CrPdPt2 [P4/mmm] | r²SCAN | magnitude of the spin contribution to the chromium magnetic moment in the presence of SOC: 2.78 μB
MnO$_6$OsRa [C2] | r2SCAN+U | magnitude of the spin contribution to the manganese magnetic moment in the presence of SOC: 2.53 μB | magnitude of the spin contribution to the osmium magnetic moment in the presence of SOC: 0.76 μB
K$_3$SrCm$_2$O$_6$ [C2/m] | r²SCAN | absolute local spin moment on curium including SOC: 5.82 μB
Hf2VS4 [C2/m] | r²SCAN | magnitude of the spin contribution to the vanadium magnetic moment in the presence of SOC: 2.05 μB